Calculated properties

Ti₂DyNaO₆ in R3, U: 5, valence: 3 by r2SCAN+U, with Dy³⁺ and U = 5 eV -> band gap calculated using r²SCAN+U with explicit 4f electrons 3.32 eV